Computed values

1. single Co_ad on Co-substituted Ru(0001) (top-layer Co atomic fraction 0.25): DFT-PBEsol (remark: the added element's arrangement is assumed) shortest distance to an Ru atom at the transition state of the lowest-barrier hop 2.26 Å, saddle-point height over the outermost atom of the clean surface, lowest-energy hopping path 1.71 Å, atoms-in-molecules (AIM) charge at the saddle point of the minimum-barrier hop 0.11 e, abs(ms) of the adatom from Hirshfeld partitioning, saddle point of the lowest-barrier hop 1.85 Bohr magnetons